compound  space group  functional  remark  result
Cr2Rh3Ir4  C2/m  r²SCAN  -  single-crystal elastic constant C11 499 GPa; single-crystal elastic constant C12 190 GPa; single-crystal elastic constant C13 139 GPa; single-crystal elastic constant C22 457 GPa; single-crystal elastic constant C23 198 GPa; single-crystal elastic constant C33 511 GPa
Cs2NaSmF6  Fm-3m  r2SCAN shifted to the HSE06 gap  -  direct-transition absorption onset at α = 10 × 10⁴ cm⁻¹ 9.90 eV; α<sub>dir</sub>(589 nm) 0.00 per μm; ideal solar cell efficiency for a 0.5 μm thick absorber with direct absorption only 0.0 %
Ba<sub>3</sub>Zn<sub>2</sub>In<sub>2</sub>Ge<sub>4</sub>  P-3m1, No. 164  r²SCAN  -  barium 5p occupation number per atom 6.0; centroid of the occupied Ba 5p PDOS (E<sub>F</sub> = 0) -13.87 eV; zinc 3d occupation number per atom 10; centroid of the occupied Zn 3d PDOS (E<sub>F</sub> = 0) -7.43 eV; indium 5s occupation number per atom 1.1; centroid of the occupied In 5s PDOS (E<sub>F</sub> = 0) -6.15 eV
CaGeO<sub>3</sub>  C2/c, No. 15  r²SCAN  -  germanium 4s occupation number per atom 0.6; centre of gravity of the occupied Ge 4s states with respect to the top of the valence band -6.99 eV; germanium 4p occupation number per atom 1.0; centre of gravity of the occupied Ge 4p states with respect to the top of the valence band -3.78 eV; oxygen 2p occupation number per atom 5.1; centre of gravity of the occupied O 2p states with respect to the top of the valence band -2.08 eV
Yb<sub>4</sub>Mg<sub>3</sub>H<sub>14</sub>  P-62m, No. 189  r2SCAN with spin–orbit coupling  -  r2SCAN band gap with spin-orbit coupling 0.40 eV
Na<sub>2</sub>AgNbS<sub>4</sub>  I-42m, No. 121  r2SCAN with spin–orbit coupling  -  spin-orbit-induced spin splitting in the valence band 0.00 meV; spin-splitting parameter α of the valence band 0.08 eV Å; conduction-band spin splitting Δ<sub>c</sub> 0.00 meV
Nb4CrRu3  P4/mmm  r²SCAN  metallic, and in good metals electrons carry most of the heat  bulk-to-shear modulus ratio 3.91; P-wave velocity V<sub>P</sub> 5.75 km s⁻¹; transverse wave speed c<sub>T</sub> 2.51 km s⁻¹; mean sound velocity v<sub>m</sub> 2.83 km s⁻¹; Debye temperature 338 K; κ<sub>L</sub>,min 0.96 W m⁻¹ K⁻¹
ScTiN<sub>2</sub>  R-3m, No. 166  r²SCAN  -  imaginary part of the dielectric constant due to interband transitions at 0.5 eV 14; imaginary part of the dielectric constant due to interband transitions at 0.75 eV 3.7; imaginary part of the dielectric constant due to interband transitions at 1 eV 3.3; imaginary part of the dielectric constant due to interband transitions at 1.25 eV 3.9; imaginary part of the dielectric constant due to interband transitions at 1.5 eV 3.0; imaginary part of the dielectric constant due to interband transitions at 2 eV 2.3
Hf<sub>2</sub>CuGe  P2<sub>1</sub>/m, No. 11  r²SCAN  -  N(E<sub>F</sub>) 0.73 per eV per atom
Cs<sub>3</sub>AcBi<sub>2</sub>Se<sub>6</sub>  C2/m, No. 12  r2SCAN with spin–orbit coupling  -  spin-orbit-induced spin splitting in the valence band 0.00 meV; spin-splitting parameter α of the valence band 0.00 eV Å; conduction-band spin splitting Δ<sub>c</sub> 0.00 meV; k-linear conduction-band spin-splitting coefficient 0.00 eV Å
AgNbBr<sub>6</sub>  R-3, No. 148  r2SCAN+rVV10  -  electron DOS effective mass 3.3 m_0; effective density of states in the conduction band at 300 K 1.5e+20 cm^-3; gap to the next-higher conduction band 0.15 eV; effective mass (holes) 2.0 m_0; m<sub>dh</sub>* 5.3 m_0; effective density of states at the valence band edge at 300 K 3e+20 cm^-3
Sr<sub>2</sub>SbO<sub>2</sub>Te<sub>2</sub>  C2/m, No. 12  r2SCAN+rVV10  -  imaginary part of the dielectric constant due to interband transitions at 3 eV 6.0; imaginary part of the dielectric constant due to interband transitions at 5 eV 6.5
La<sub>2</sub>Pt<sub>2</sub>Ag<sub>3</sub>  C2/m, No. 12  r²SCAN  -  single-crystal elastic constant C46 5.3 GPa
Na<sub>2</sub>TlRhO<sub>4</sub>  P2/m, No. 10  r²SCAN  -  effective mass of electrons at an angle of 8° to the crystallographic a axis 0.53 m_0; conduction-band effective mass along b 0.62 m_0; electron effective mass m<sub>e</sub>* at 8° from the (001) normal 0.73 m_0
CoRhPt<sub>2</sub>  P4/mmm, No. 123  r²SCAN  -  magnitude of the Co spin magnetic moment with spin-orbit coupling 2.23 μ_B; magnitude of the Rh spin magnetic moment with spin-orbit coupling 0.52 μ_B; magnitude of the Pt spin magnetic moment with spin-orbit coupling 0.26 μ_B; total m<sub>s</sub> (with SOC) 3.11 μB per formula unit
Ca2MnInO5  P21  r2SCAN+U  -  cell volume per atom 12.6 A^3/atom